Relaxed structures from a DFT study of Si2H6 adsorbed on Si-terminated IrSi(011) (axes b < a < c) precovered with 7.6 Si per nm²

They can include metastable forms and reference structures, such as a clean host or a free molecule. Learned potentials proposed many of the starting structures, and made any amorphous part.

A slab (H6Ir48Si62), relaxed in rev-vdW-DF2 with the first 48 atoms held:
116
Lattice="13.176 0 0 -5.5698 11.9409 0 0 0 27.5" pbc="T T F"
Si 6.923 2.416 6
Si -0.296 2.818 6
Si 2.237 5.401 6
Si 8.194 5.803 6
Si -2.449 8.386 6
Si 3.507 8.788 6
Si 6.04 11.371 6
Si -1.179 11.774 6
Ir 0.398 0.6 6.788
Ir 4.62 2.107 6.788
Ir 8.888 3.585 6.788
Ir -0.066 5.092 6.788
Ir 4.201 6.571 6.788
Ir 8.423 8.078 6.788
Ir -0.485 9.556 6.788
Ir 3.737 11.063 6.788
Ir 6.696 0.194 7.05
Ir 10.963 1.672 7.05
Ir 2.009 3.179 7.05
Ir 6.277 4.657 7.05
Ir -2.677 6.164 7.05
Ir 1.59 7.643 7.05
Ir 5.812 9.15 7.05
Ir -3.096 10.628 7.05
Si 2.703 0.961 7.837
Si 8.66 1.364 7.837
Si 11.193 3.947 7.837
Si 3.973 4.349 7.837
Si 6.506 6.932 7.837
Si -0.713 7.334 7.837
Si 1.82 9.917 7.837
Si 7.777 10.319 7.837
Si 12.434 0.724 8.916
Si 5.215 1.126 8.916
Si 7.747 3.709 8.916
Si 0.528 4.111 8.916
Si 3.061 6.694 8.916
Si 9.018 7.096 8.916
Si -1.625 9.68 8.916
Si 4.331 10.082 8.916
Ir 10.131 0.415 9.704
Ir 1.222 1.894 9.704
Ir 5.444 3.401 9.704
Ir 9.712 4.879 9.704
Ir 0.758 6.386 9.704
Ir 5.025 7.864 9.704
Ir -3.929 9.371 9.704
Ir 0.339 10.849 9.704
Ir 7.534 1.519 9.952
Ir -1.38 2.981 10.026
Ir 2.846 4.502 9.957
Ir 7.108 5.966 10.029
Ir -1.839 7.486 9.952
Ir 2.422 8.951 10.029
Ir 6.651 10.473 9.953
Ir -2.264 11.938 10.025
Si 3.519 2.296 10.73
Si 9.515 2.64 10.726
Si -1.165 5.282 10.721
Si 4.827 5.624 10.73
Si 7.325 8.266 10.722
Si 0.141 8.61 10.729
Si 2.64 11.252 10.722
Si -4.546 11.599 10.726
Si 0.059 1.998 11.81
Si 6.023 2.491 11.832
Si 8.542 4.976 11.809
Si 1.34 5.474 11.832
Si 3.857 7.961 11.81
Si -3.346 8.448 11.826
Si -0.824 10.948 11.807
Si 5.145 11.442 11.83
Ir 6.741 0.229 12.528
Ir -2.636 6.197 12.537
Ir 5.858 9.182 12.533
Ir 2.051 3.216 12.559
Ir 8.306 2.728 12.822
Ir 3.622 5.715 12.829
Ir -1.062 8.7 12.827
Ir -3.095 10.65 12.848
Ir 7.43 11.686 12.83
Ir 4.086 1.216 12.871
Ir 10.964 1.7 12.875
Ir -0.605 4.204 12.865
Ir 6.276 4.685 12.892
Ir 7.887 7.183 12.868
Ir 1.592 7.671 12.888
Ir 3.203 10.168 12.866
Si 1.778 0.991 13.595
Si 10.26 3.983 13.591
Si 5.575 6.974 13.595
Si 0.891 9.96 13.601
Si 9.089 0.453 13.727
Si 4.4 3.438 13.741
Si -0.287 6.426 13.735
Si 8.209 9.41 13.726
Si 5.408 0.14 14.629
Si 0.69 3.147 14.637
Si 9.197 6.114 14.633
Si 4.528 9.117 14.633
Si 12.202 1.014 14.814
Si 7.504 3.969 14.829
Si 2.818 6.961 14.829
Si -1.894 9.952 14.814
Si 7.427 1.436 14.978
Si 2.735 4.423 14.99
Si -1.958 7.412 14.974
Si 6.557 10.415 14.982
H 1.903 0.116 15.933
H 4.468 2.171 17.28
Si 1.972 0.2 17.436
H 0.909 1.158 17.869
H -3.896 10.794 18.011
H -0.445 11.869 17.965
Si 4.081 0.987 18.106
H 4.014 1.404 19.54

A slab (H6Ir48Si62), relaxed in rev-vdW-DF2 with the first 48 atoms held:
116
Lattice="13.176 0 0 -5.5698 11.9409 0 0 0 27.5" pbc="T T F"
Si 6.923 2.416 6
Si -0.296 2.818 6
Si 2.237 5.401 6
Si 8.194 5.803 6
Si -2.449 8.386 6
Si 3.507 8.788 6
Si 6.04 11.371 6
Si -1.179 11.774 6
Ir 0.398 0.6 6.788
Ir 4.62 2.107 6.788
Ir 8.888 3.585 6.788
Ir -0.066 5.092 6.788
Ir 4.201 6.571 6.788
Ir 8.423 8.078 6.788
Ir -0.485 9.556 6.788
Ir 3.737 11.063 6.788
Ir 6.696 0.194 7.05
Ir 10.963 1.672 7.05
Ir 2.009 3.179 7.05
Ir 6.277 4.657 7.05
Ir -2.677 6.164 7.05
Ir 1.59 7.643 7.05
Ir 5.812 9.15 7.05
Ir -3.096 10.628 7.05
Si 2.703 0.961 7.837
Si 8.66 1.364 7.837
Si 11.193 3.947 7.837
Si 3.973 4.349 7.837
Si 6.506 6.932 7.837
Si -0.713 7.334 7.837
Si 1.82 9.917 7.837
Si 7.777 10.319 7.837
Si 12.434 0.724 8.916
Si 5.215 1.126 8.916
Si 7.747 3.709 8.916
Si 0.528 4.111 8.916
Si 3.061 6.694 8.916
Si 9.018 7.096 8.916
Si -1.625 9.68 8.916
Si 4.331 10.082 8.916
Ir 10.131 0.415 9.704
Ir 1.222 1.894 9.704
Ir 5.444 3.401 9.704
Ir 9.712 4.879 9.704
Ir 0.758 6.386 9.704
Ir 5.025 7.864 9.704
Ir -3.929 9.371 9.704
Ir 0.339 10.849 9.704
Ir 7.533 1.518 9.952
Ir -1.382 2.98 10.028
Ir 2.847 4.501 9.952
Ir 7.108 5.966 10.029
Ir -1.839 7.488 9.953
Ir 2.421 8.951 10.027
Ir 6.65 10.473 9.952
Ir -2.264 11.937 10.027
Si 3.522 2.296 10.723
Si 9.514 2.638 10.729
Si -1.163 5.281 10.721
Si 4.828 5.624 10.726
Si 7.326 8.267 10.723
Si 0.139 8.612 10.731
Si 2.638 11.252 10.723
Si -4.546 11.596 10.726
Si 0.054 1.99 11.809
Si 6.025 2.488 11.831
Si 8.542 4.974 11.809
Si 1.339 5.468 11.828
Si 3.86 7.962 11.807
Si -3.344 8.456 11.83
Si -0.828 10.949 11.81
Si 5.141 11.443 11.83
Ir 6.741 0.229 12.537
Ir 2.052 3.212 12.538
Ir -2.633 6.195 12.531
Ir 5.857 9.182 12.536
Ir 8.308 2.729 12.827
Ir 3.623 5.713 12.823
Ir -1.06 8.704 12.838
Ir 7.422 11.684 12.824
Ir 4.082 1.214 12.866
Ir 10.962 1.698 12.887
Ir -0.602 4.196 12.866
Ir 6.277 4.683 12.887
Ir 7.888 7.181 12.865
Ir 1.59 7.666 12.866
Ir 3.201 10.167 12.866
Ir -3.1 10.653 12.874
Si 1.771 0.999 13.593
Si 10.262 3.985 13.592
Si 5.576 6.971 13.593
Si 0.893 9.954 13.597
Si 9.086 0.45 13.734
Si 4.398 3.438 13.734
Si -0.283 6.421 13.73
Si 8.204 9.406 13.73
Si 5.394 0.15 14.626
Si 0.711 3.132 14.633
Si 9.205 6.117 14.63
Si 4.513 9.101 14.632
Si 12.188 0.987 14.828
Si 7.499 3.973 14.83
Si 2.809 6.963 14.816
Si -1.883 9.967 14.826
Si 7.421 1.437 14.98
Si 2.735 4.428 14.981
Si -1.948 7.419 14.969
Si 6.54 10.393 14.979
H 0.614 8.73 16.172
H 2.34 10.282 16.883
Si 1.201 9.434 17.36
H -0.822 11.926 17.681
H 1.733 8.394 18.293
Si -0.424 10.72 18.467
H -1.636 9.889 18.731
H 0.138 11.176 19.775

A slab (H6Ir48Si62), relaxed in rev-vdW-DF2 with the first 48 atoms held:
116
Lattice="13.176 0 0 -5.5698 11.9409 0 0 0 27.5" pbc="T T F"
Si 6.923 2.416 6
Si -0.296 2.818 6
Si 2.237 5.401 6
Si 8.194 5.803 6
Si -2.449 8.386 6
Si 3.507 8.788 6
Si 6.04 11.371 6
Si -1.179 11.774 6
Ir 0.398 0.6 6.788
Ir 4.62 2.107 6.788
Ir 8.888 3.585 6.788
Ir -0.066 5.092 6.788
Ir 4.201 6.571 6.788
Ir 8.423 8.078 6.788
Ir -0.485 9.556 6.788
Ir 3.737 11.063 6.788
Ir 6.696 0.194 7.05
Ir 10.963 1.672 7.05
Ir 2.009 3.179 7.05
Ir 6.277 4.657 7.05
Ir -2.677 6.164 7.05
Ir 1.59 7.643 7.05
Ir 5.812 9.15 7.05
Ir -3.096 10.628 7.05
Si 2.703 0.961 7.837
Si 8.66 1.364 7.837
Si 11.193 3.947 7.837
Si 3.973 4.349 7.837
Si 6.506 6.932 7.837
Si -0.713 7.334 7.837
Si 1.82 9.917 7.837
Si 7.777 10.319 7.837
Si 12.434 0.724 8.916
Si 5.215 1.126 8.916
Si 7.747 3.709 8.916
Si 0.528 4.111 8.916
Si 3.061 6.694 8.916
Si 9.018 7.096 8.916
Si -1.625 9.68 8.916
Si 4.331 10.082 8.916
Ir 10.131 0.415 9.704
Ir 1.222 1.894 9.704
Ir 5.444 3.401 9.704
Ir 9.712 4.879 9.704
Ir 0.758 6.386 9.704
Ir 5.025 7.864 9.704
Ir -3.929 9.371 9.704
Ir 0.339 10.849 9.704
Ir 7.534 1.518 9.953
Ir -1.381 2.982 10.025
Ir 2.847 4.504 9.952
Ir 7.109 5.966 10.026
Ir -1.84 7.487 9.957
Ir 2.421 8.951 10.029
Ir 6.65 10.471 9.952
Ir -2.265 11.937 10.029
Si 3.523 2.297 10.722
Si 9.513 2.643 10.726
Si -1.167 5.281 10.73
Si 4.829 5.625 10.726
Si 7.325 8.267 10.722
Si 0.141 8.609 10.73
Si 2.639 11.251 10.722
Si -4.545 11.595 10.729
Si 0.059 1.992 11.807
Si 6.028 2.486 11.83
Si 8.548 4.982 11.81
Si 1.336 5.476 11.832
Si 3.855 7.961 11.809
Si -3.347 8.459 11.832
Si -0.829 10.947 11.81
Si 5.144 11.434 11.826
Ir 6.741 0.226 12.532
Ir 2.055 3.214 12.528
Ir 5.854 9.182 12.537
Ir -2.635 6.201 12.557
Ir 10.964 1.694 12.85
Ir 8.314 2.73 12.83
Ir 3.62 5.713 12.822
Ir -1.064 8.7 12.829
Ir 7.428 11.685 12.826
Ir 4.086 1.212 12.866
Ir -0.601 4.201 12.872
Ir 6.277 4.685 12.875
Ir 7.885 7.188 12.866
Ir 1.59 7.67 12.891
Ir 3.201 10.168 12.868
Ir -3.094 10.655 12.888
Si 1.775 1.004 13.601
Si 10.268 3.976 13.596
Si 5.574 6.968 13.591
Si 0.889 9.959 13.595
Si 9.092 0.454 13.727
Si 4.402 3.438 13.727
Si -0.286 6.423 13.74
Si 8.203 9.411 13.734
Si 5.41 0.16 14.632
Si 0.721 3.124 14.628
Si 9.181 6.13 14.637
Si 4.511 9.099 14.633
Si 12.166 0.995 14.815
Si 7.513 3.998 14.816
Si 2.816 6.954 14.829
Si -1.87 9.946 14.83
Si 7.439 1.459 14.981
Si 2.741 4.421 14.977
Si -1.952 7.409 14.989
Si 6.533 10.397 14.975
H 10.373 3.067 15.953
H -0.23 5.15 17.255
Si 10.452 3.178 17.453
H 9.391 4.142 17.879
H 0.431 2.914 17.959
H 10.162 1.841 18.052
Si -0.611 3.975 18.097
H -0.667 4.408 19.526

A slab (H6Ir48Si62), relaxed in rev-vdW-DF2 with the first 48 atoms held:
116
Lattice="13.176 0 0 -5.5698 11.9409 0 0 0 27.5" pbc="T T F"
Si 6.923 2.416 6
Si -0.296 2.818 6
Si 2.237 5.401 6
Si 8.194 5.803 6
Si -2.449 8.386 6
Si 3.507 8.788 6
Si 6.04 11.371 6
Si -1.179 11.774 6
Ir 0.398 0.6 6.788
Ir 4.62 2.107 6.788
Ir 8.888 3.585 6.788
Ir -0.066 5.092 6.788
Ir 4.201 6.571 6.788
Ir 8.423 8.078 6.788
Ir -0.485 9.556 6.788
Ir 3.737 11.063 6.788
Ir 6.696 0.194 7.05
Ir 10.963 1.672 7.05
Ir 2.009 3.179 7.05
Ir 6.277 4.657 7.05
Ir -2.677 6.164 7.05
Ir 1.59 7.643 7.05
Ir 5.812 9.15 7.05
Ir -3.096 10.628 7.05
Si 2.703 0.961 7.837
Si 8.66 1.364 7.837
Si 11.193 3.947 7.837
Si 3.973 4.349 7.837
Si 6.506 6.932 7.837
Si -0.713 7.334 7.837
Si 1.82 9.917 7.837
Si 7.777 10.319 7.837
Si 12.434 0.724 8.916
Si 5.215 1.126 8.916
Si 7.747 3.709 8.916
Si 0.528 4.111 8.916
Si 3.061 6.694 8.916
Si 9.018 7.096 8.916
Si -1.625 9.68 8.916
Si 4.331 10.082 8.916
Ir 10.131 0.415 9.704
Ir 1.222 1.894 9.704
Ir 5.444 3.401 9.704
Ir 9.712 4.879 9.704
Ir 0.758 6.386 9.704
Ir 5.025 7.864 9.704
Ir -3.929 9.371 9.704
Ir 0.339 10.849 9.704
Ir 7.534 1.518 9.953
Ir -1.381 2.982 10.025
Ir 2.847 4.504 9.954
Ir 7.109 5.966 10.026
Ir -1.84 7.486 9.957
Ir 2.421 8.951 10.029
Ir 6.65 10.472 9.953
Ir -2.264 11.937 10.029
Si 3.522 2.297 10.725
Si 9.514 2.643 10.726
Si -1.167 5.281 10.73
Si 4.829 5.625 10.726
Si 7.325 8.267 10.72
Si 0.141 8.609 10.731
Si 2.639 11.251 10.721
Si -4.544 11.596 10.724
Si 0.061 1.994 11.807
Si 6.028 2.488 11.831
Si 8.549 4.982 11.81
Si 1.336 5.475 11.832
Si 3.854 7.96 11.809
Si -3.346 8.457 11.831
Si -0.83 10.945 11.81
Si 5.142 11.433 11.825
Ir 6.74 0.225 12.527
Ir 2.054 3.214 12.541
Ir 5.853 9.18 12.536
Ir -2.634 6.2 12.559
Ir 10.965 1.692 12.85
Ir 8.315 2.732 12.831
Ir 3.619 5.712 12.821
Ir -1.064 8.7 12.831
Ir 7.428 11.681 12.818
Ir 4.087 1.212 12.866
Ir -0.601 4.2 12.873
Ir 6.278 4.685 12.877
Ir 7.884 7.187 12.863
Ir 1.59 7.669 12.891
Ir 3.201 10.168 12.868
Ir -3.095 10.654 12.885
Si 1.773 1 13.595
Si 10.268 3.974 13.597
Si 5.573 6.968 13.592
Si 0.89 9.96 13.597
Si 9.094 0.453 13.728
Si 4.404 3.437 13.731
Si -0.287 6.423 13.741
Si 8.202 9.409 13.73
Si 5.409 0.155 14.633
Si 0.711 3.127 14.638
Si 9.177 6.131 14.636
Si 4.514 9.102 14.634
Si 12.177 0.989 14.807
Si 7.514 4.004 14.821
Si 2.819 6.954 14.828
Si -1.877 9.944 14.83
Si 7.428 1.462 14.961
Si 2.74 4.42 14.979
Si -1.954 7.405 14.991
Si 6.537 10.396 14.975
H 10.299 3.149 15.914
H 4.454 11.706 17.287
Si 10.475 2.95 17.399
H -1.239 3.051 17.695
Si 9.58 0.908 18.139
H 8.087 0.972 18.122
H 9.772 4.087 18.072
H 10.03 0.665 19.545

A slab (H6Ir48Si62), relaxed in rev-vdW-DF2 with the first 48 atoms held:
116
Lattice="13.176 0 0 -5.5698 11.9409 0 0 0 27.5" pbc="T T F"
Si 6.923 2.416 6
Si -0.296 2.818 6
Si 2.237 5.401 6
Si 8.194 5.803 6
Si -2.449 8.386 6
Si 3.507 8.788 6
Si 6.04 11.371 6
Si -1.179 11.774 6
Ir 0.398 0.6 6.788
Ir 4.62 2.107 6.788
Ir 8.888 3.585 6.788
Ir -0.066 5.092 6.788
Ir 4.201 6.571 6.788
Ir 8.423 8.078 6.788
Ir -0.485 9.556 6.788
Ir 3.737 11.063 6.788
Ir 6.696 0.194 7.05
Ir 10.963 1.672 7.05
Ir 2.009 3.179 7.05
Ir 6.277 4.657 7.05
Ir -2.677 6.164 7.05
Ir 1.59 7.643 7.05
Ir 5.812 9.15 7.05
Ir -3.096 10.628 7.05
Si 2.703 0.961 7.837
Si 8.66 1.364 7.837
Si 11.193 3.947 7.837
Si 3.973 4.349 7.837
Si 6.506 6.932 7.837
Si -0.713 7.334 7.837
Si 1.82 9.917 7.837
Si 7.777 10.319 7.837
Si 12.434 0.724 8.916
Si 5.215 1.126 8.916
Si 7.747 3.709 8.916
Si 0.528 4.111 8.916
Si 3.061 6.694 8.916
Si 9.018 7.096 8.916
Si -1.625 9.68 8.916
Si 4.331 10.082 8.916
Ir 10.131 0.415 9.704
Ir 1.222 1.894 9.704
Ir 5.444 3.401 9.704
Ir 9.712 4.879 9.704
Ir 0.758 6.386 9.704
Ir 5.025 7.864 9.704
Ir -3.929 9.371 9.704
Ir 0.339 10.849 9.704
Ir 7.532 1.515 9.959
Ir -1.382 2.98 10.029
Ir 2.847 4.501 9.952
Ir 7.109 5.966 10.029
Ir -1.839 7.489 9.953
Ir 2.423 8.954 10.024
Ir 6.651 10.475 9.953
Ir -2.264 11.937 10.026
Si 3.522 2.296 10.721
Si 9.513 2.639 10.731
Si -1.164 5.28 10.722
Si 4.829 5.625 10.728
Si 7.326 8.267 10.724
Si 0.141 8.615 10.722
Si 2.635 11.252 10.731
Si -4.543 11.595 10.726
Si 0.051 1.99 11.809
Si 6.028 2.487 11.833
Si 8.543 4.976 11.811
Si 1.34 5.459 11.824
Si 3.866 7.964 11.806
Si -3.346 8.459 11.831
Si -0.824 10.955 11.81
Si 5.139 11.446 11.832
Ir 2.051 3.212 12.538
Ir -2.632 6.196 12.53
Ir 5.86 9.186 12.533
Ir 6.738 0.229 12.569
Ir 8.309 2.729 12.831
Ir 3.627 5.715 12.825
Ir 1.59 7.662 12.835
Ir -1.06 8.7 12.826
Ir 7.423 11.684 12.82
Ir 4.081 1.219 12.865
Ir 10.962 1.698 12.892
Ir -0.603 4.196 12.868
Ir 6.279 4.685 12.888
Ir 7.891 7.184 12.867
Ir 3.204 10.169 12.87
Ir -3.094 10.656 12.88
Si 1.77 0.997 13.592
Si 10.262 3.99 13.597
Si 5.579 6.975 13.602
Si 0.897 9.939 13.592
Si 9.086 0.451 13.743
Si 4.401 3.441 13.733
Si -0.281 6.426 13.722
Si 8.207 9.409 13.73
Si 5.369 0.167 14.641
Si 0.706 3.128 14.635
Si 9.219 6.132 14.633
Si 4.52 9.092 14.632
Si 12.191 0.983 14.828
Si 7.502 3.976 14.83
Si 2.783 6.968 14.804
Si -1.847 9.97 14.815
Si 7.421 1.436 14.996
Si 2.727 4.425 14.97
Si -1.929 7.433 14.98
Si 6.541 10.391 14.977
H 1.015 9.145 15.856
Si 1.398 9.13 17.317
H 0.476 6.069 17.4
H 2.764 9.732 17.412
H 0.43 10.037 18.01
Si 1.34 6.961 18.23
H 2.715 6.384 18.301
H 0.773 7.017 19.613
